{"compound": "InGa₂Al₂As₅", "space_group": "I4̄m2", "system": "uniaxial strain ε = +1.5% along [110]", "method": "HSE06", "a-axis lattice constant [Å]": 4.095, "c [Å]": 28.77, "mass density [g/cm^3]": 4.701, "average nearest-neighbour interatomic distance [Å]": 2.488, "d_min(Ga–first shell) [Å]": 2.473, "first-shell Ga bond distance (max.) [Å]": 2.483}
{"compound": "HfTi₃Ir₄", "space_group": "Imm2", "method": "PET-OMat-S (machine-learned potential)", "mean atomic volume [Å³/atom]": 16}